Calculated properties

With DFT (PBEsol), we obtain for the band of the antisymmetric Si-H stretch of SiH3 bonded to Ge (4 modes per cell) at the reacting site after the step Si2H6(g) → SiH3* + SiH3* (at the two atoms of one dimer (bare Ge and bare Ge)) on otherwise H-covered Si(001)-2×1 (2.4 nm² cell) (remark: not checked against measurements; the product may have lower forms) an out-of-plane IR intensity per cell of 11 km/mol.